DFT results

Q: What does revTPSS give for monoclinic ordered Ta$_{0.5}$Nb$_{0.5}$Pd$_2$ (No. 12) (remark: doubtful: it includes the strain energy of another functional's geometry)?
A: The formation energy referenced to the Immm phases of TaPd$_2$ and NbPd$_2$ is 0.801 meV per atom.